| Formula | Symmetry | Method | Result |
|---|---|---|---|
| MoTeO6 | P321 | r2SCAN+U | E_form -1.45 eV atom⁻¹ |
| NbZnAlGe | No. 119 | PBEsol | calculated density 6.97 g/cm3; decomposition energy ΔEd (compound minus competing phases) 66 meV per atom; total density of states (TDOS) at EF 0.42 per eV per atom |
| KTa₂W₄N₈ | No. 25 | r2SCAN | calculated density 11.30 g/cm3; decomposition energy ΔEd (compound minus competing phases) 59 meV per atom; cohesive energy per atom 6.54 eV atom⁻¹; total density of states (TDOS) at EF 0.20 per eV per atom |
| Ti₁₂Si₁₇As₇ | No. 38 | r2SCAN | atomic volume 15.1 Å³/atom |